Calculated properties

When vanadium (V, which isn't a vacancy) on Al's site in rhombohedral LaAlO3 (R-3c) (in its lowest form at each charge) is calculated with HSE06 (remark: rough, as the host's stress is far from linear; it may have changed its form; not checked against measurements), the strain-induced shift in formation energy under -2% in-plane biaxial strain on (001), q = +2, EF = E_VBM is 138 meV.